DFT results

Calculations on a vacant O site with 2 N occupying 2 adjacent O sites, near the amorphous HfO2/amorphous In3GaZn2O8 interface (a-HfO2 side of interface 1, d = 0.1 Å) with HSE06 hybrid DFT (remark: one site in one model; involves a charge at which two N have bonded as N2 or its anion; the defect moves or rebonds away from this site; this method missed its lab check) yield an isotropic N-14 hyperfine coupling constant of the atom with the largest spin density, charge state +5 of 8.2 MHz.
With HSE06 hybrid DFT, we obtain for an O vacancy with added NH near the interface of amorphous Al2O3 on amorphous SiO2 (1.2 Å into the amorphous Al2O3 from interface 1) (remark: one site in one model; the passivant doesn't stay bonded at the defect; this method missed its lab check) an isotropic N-14 hyperfine coupling constant of the atom with the largest spin density, charge state +3 of 30.4 MHz.
With HSE06 hybrid DFT, we obtain for vacant Ga site near the interface of pseudomorphic Al0.25Ga0.75N on GaN(0001) (3.5 Å into the Al0.25Ga0.75N from interface 2, the N-face (000-1) of GaN against Al0.25Ga0.75N, site bonded to 4 N) (remark: one site in one model; this method missed its lab check) an isotropic N-14 hyperfine coupling constant of the atom with the largest spin density, charge state -1 of 17.4 MHz.
Calculations on a vacant O site with 2 N occupying 2 adjacent O sites, near the amorphous ZrO2/amorphous Al2O3 interface (a-Al2O3 side of interface 1, d = 0.1 Å) with HSE06 hybrid DFT (remark: one site in one model; the defect moves or rebonds away from this site; this method missed its lab check) yield an isotropic N-14 hyperfine coupling constant of the atom with the largest spin density, charge state +1 of 26.0 MHz.